DFT (PBEsol) gives interstitial C at the asymmetric 61.9° grain boundary (1 -5 5)/(-7 -1 1) (Σ17) in fluorite CoSi2 (site ranked 2 of 107 from the most stable by a learned potential, 0.99 solute atoms per nm²) (remark: not checked against measurements; may depend on the cell's size) an E_seg (vs. most stable site in bulk CoSi2, negative = bound) of -1.00 eV.